DFT results

formula; symmetry; theory; cell volume per atom [Å³ per atom]
orthorhombic Au1 Cu2 Zn1; No. 22; DFT-HSE06; 14.0
orthorhombic Hf1 N5 Ti2 Zr2; No. 71; DFT-PBEsol; 10.8